When ethanethiol adsorbed on bare copper(111) (0.88 nm² supercell) is calculated with r2SCAN+rVV10, the adsorption energy for molecular (undissociated) adsorption, negative if favourable is -0.93 eV. When aqueous [Ru(C2H8N2)2(H2O)2]³⁺ (octahedral, doublet, ligand bound by 4 amine N; ligand, in any protonation state: ethylenediamine) is calculated with ωB97M-V/SMD//B3LYP-D4 with no outer waters, the lowest Wiberg bond order from Ru to the ligand's amine N is 0.40, the highest Wiberg bond order from Ru to the ligand's amine N is 0.49 and the Ru–OH2 Wiberg bond index is 0.32. When the gas-phase ion-pair formation e⁻ + InMe2Cl → InMeCl⁺ + CH3⁻ + e⁻ is calculated with CCSD(T)//ωB97X-D3(BJ) (remark: not checked against measurements), the Eth (thermochemical, 0 K) is 9.58 eV. When a tetragonal BaTiO3(001) film (space group P4mm) between two short-circuited RuO2-terminated SrRuO3(001) electrodes (17 cation planes thick, ending in BaO, cubic perovskite SrRuO3 strained to fit the film, abrupt single-domain model, with Ca in place of all the outermost cations at its top interface, polarized away from the top interface, planes counted from the interface that the polarization points away from) is calculated with r2SCAN+rVV10 (remark: not checked against measurements), the layer-resolved density of states at EF for cation layer 7 is 1.9e-06 per eV per cation, the layer-resolved density of states at EF for cation layer 8 is 3.9e-06 per eV per cation, the layer-resolved density of states at EF for cation layer 9 is 1.8e-07 per eV per cation, the layer-resolved density of states at EF for cation layer 10 is 1.2e-05 per eV per cation, the layer-resolved density of states at EF for cation layer 11 is 1.3e-06 per eV per cation and the layer-resolved density of states at EF for cation layer 12 is 0.00022 per eV per cation. We ran transition-state theory on CCSD(T)//PBE0-D3(BJ) on the gas-phase reaction Zr(NHtBu)(NMe2)3 → Zr(NH2)(NMe2)3 + Me2C=CH2 (remark: not checked against measurements) and found that its decadic logarithm of k∞ in s⁻¹ at a temperature of 200 °C is -18.2, its decadic logarithm of k∞ in s⁻¹ at a temperature of 300 °C is -12.7 and its decadic logarithm of k∞ in s⁻¹ at a temperature of 400 °C is -8.9. When RuCp2/Co(0001) (clean surface) (adsorbed as the whole molecule, 1.19 per square nanometre) is calculated with r2SCAN+rVV10 (remark: this method missed its lab check; at best metastable, as a reacted form is lower in r2SCAN+rVV10), the adsorption energy, negative when adsorption is favourable is -0.85 eV. We ran rev-vdW-DF2//r2SCAN+rVV10 on the etch step (*Si)2(*SiH)SiCl + Cl(g) → Si-Cl-Si, with the radical bridging the two atoms whose bond has parted (Cl• breaking the Si-Si dimer bond) on H-terminated Si(100)-(2×1), one H per dimer atom (1.18 nm² surface cell) (remark: not checked against measurements; the product isn't quite the equation's; without the halogen atom's spin-orbit coupling) and found that its ΔE_rxn (separated reactants → product, most favourable site found) is -1.85 eV. When the step along [1-10] on the (110) surface of W [Im-3m] (unreconstructed, one layer high, from the vicinal (3 3 -2) surface with terraces 4.7 Å wide) is calculated with RPBE on rescaled PBEsol geometries (remark: such dipoles came out smaller than the few measured ones), the step-induced dipole moment μ per edge repeat (μ > 0 lowers the work function) is 0.376 D. When an In atom (bonded to 5 O at 2.00 to 2.34 Å; 3.4 Å from the defect's centre; 0.6 Å into the amorphous SiO2 from the interface) at an O vacancy (charge +2; 1.3 Å into the amorphous InGaZnO4 from the interface) in a stack of a-SiO2-coated a-InGaZnO4 is calculated with HSE06 ΔSCF (remark: atoms' shifts narrowly missed their lab check; one small model of the interface; includes a wider rearrangement of the stack; atoms move off their sites; includes this model's interface dipole; not converged with the cell's size), the In 3d binding energy shift relative to the average inside the defect-free amorphous InGaZnO4 is 1.48 eV. When wurtzite GaN, 180° domain wall, (31-40) wall plane (IDB* inversion domain boundary, kinks every 3½ unit cells, wall step by motion of these kinks, biaxial strain of +5% normal to the c axis) is calculated with r²SCAN (remark: not checked against measurements), the domain wall energy is 263.2 mJ/m², the Peierls energy barrier for one-step translation of the whole domain wall is 109.6 mJ/m² and the polarisation change across the domain wall is 234.5 μC/cm². We ran HSE06 on r2SCAN geometries on an O atom (neighbours Ga at 1.83 Å (which has 4 O), Ga at 1.90 Å (3 O), In at 2.27 Å (6 O); 4.88 Å from the defect) at an O vacancy holding one H (charge 0; as H on metal; the missing O was bonded to 2 Ga and 1 Zn; nearest metals Ga at 1.9 Å, Zn at 2.5 Å, Ga at 2.9 Å, Ga at 3.0 Å and In at 3.6 Å) in a-InGaZnO4 (remark: a learned potential made the glass; this form is never the stable one in HSE06) and found that its local s spin magnetization inside the PAW sphere is 0.003 electrons and its p-orbital spin population in the atom's PAW sphere is 0.058 electrons. We ran RPBE-D3//r2SCAN+rVV10 on HfCp(NMe2)3 adsorbed on hydroxylated wurtzite ZnO(10-10), with 3.0 terminal OH, 3.0 bridging OH and 3.0 H2O per nm² (coverage 0.75 per nm², reacted: HfC11H24N3 (with H from the surface, on O)) (remark: not checked against measurements; other products may be lower) and found that its reactive chemisorption energy, gas-phase reference (negative = exothermic) is -1.31 eV.